compound, space group, case, theory, remark, result
YLi₅S₄, "P2/m, monoclinic", -, r²SCANh, -, atomic volume 17.4 Å³ per atom
Ga₃Zr₅, "P6₃/mcm, hexagonal", -, r²SCAN+rVV10, -, maximum on-site magnetic moment 0.24 μ_B; magnetic polarization J 0.08 T; magnitude of the spin polarization at the Fermi level 13 %; energy change from FM to the most stable non-FM ordering 5 meV per magnetic atom
Hf₂ScSb, "Cmcm, orthorhombic", -, r2SCAN, -, magnetization M 0.00 Bohr magnetons per atom
Zr₃MnS₈, "R3̄m, rhombohedral", -, r²SCAN+rVV10, -, ρ_calc 3.64 g/cm^3; energy relative to the most stable decomposition products 83 meV atom⁻¹; cohesion energy 5.31 eV per atom
AgSr₄Ba₁₁O₁₆, "I4/mmm, tetragonal", -, r²SCAN0, -, magnetization M 0.00 Bohr magnetons per atom
CoFe₅ (001) surface, "Cmmm, orthorhombic", -, r2SCAN, -, surface energy per unit area 2.63 J/m2
SnAg₂Te₂S, "Cmc2₁, orthorhombic", -, r2SCAN, -, atomic volume 30.2 Å³ per atom
In₃Te₂Se₂, "C2/m, monoclinic", -, r²SCAN+rVV10, -, atomic volume 27.9 Å³ per atom
Mo₂ZnO₄ (110) surface, "Ima2, orthorhombic", -, r2SCAN, -, vacuum work function 3.26 eV
MoTi₃B₄ (012) surface, "Pm, monoclinic", -, the study of adsorption in HSE06 (starting from r²SCAN's structures), on one of two sides that nearly tie, E_ads(H) from HSE06 -1.168 eV
FeMn₃Si₄, "R3, rhombohedral", -, r2SCAN, -, maximum on-site magnetic moment 2.11 μ_B; magnetic polarization J 0.91 T; magnitude of the spin polarization at the Fermi level 53 %; energy change from FM to the most stable non-FM ordering 55 meV per magnetic atom
Rh₃NdSb₂, "C2/m, monoclinic", -, r2SCAN, 4f moments left out, magnetization M 0.00 Bohr magnetons per atom
PbPd₄GeAs₂, "Imm2, orthorhombic", face: (1 0 0), r²SCAN+rVV10, -, (100) surface energy (lowest-energy termination) 0.98 J/m2; work function of the most stable (100) termination 4.18 eV
Pt₆FeTa, "P4/mmm, tetragonal", -, r2SCAN, -, magnetization M 0.52 Bohr magnetons per atom
BiTlO₂, "C2/c, monoclinic", -, rev-vdW-DF2, -, formation energy from the elements -1.03 eV per atom
Ruddlesden-Popper Cr₂Sr₃O₇, -, -, r²SCAN+U, -, ρ_calc 5.41 g/cm^3; energy relative to the most stable decomposition products 14 meV atom⁻¹